Simulation summary

- LaRh₂Ge₂ in P4/nmm: r2SCAN meta-GGA formation energy -0.95 eV atom⁻¹